DFT-r2SCAN gives an In atom (neighbours O at 2.05, 2.06, 2.16 and 2.25 Å; nearest metal In at 3.15 Å; 2.19 Å from the defect) at an O vacancy (charge +1; the missing O was bonded to 2 In and 1 Zn; nearest metals In at 1.9 Å, In at 2.2 Å, Zn at 2.5 Å, Ga at 3.4 Å and Ga at 3.6 Å) in a-InGaZnO4 (remark: not checked against measurements; a learned potential made the glass; this method's Ga and In couplings were 30 to 70% too small in two measured radicals; the isotropic part lacks core polarization; this form is never the stable one in HSE06) an isotropic part of the ¹¹⁵In hyperfine tensor of 963 MHz, a weakest principal hyperfine coupling to the indium-115 nucleus of 922 MHz, a principal value of A(¹¹⁵In) with the second-largest magnitude of 923 MHz and a ¹¹⁵In A-tensor principal value (largest by absolute value) of 1044 MHz.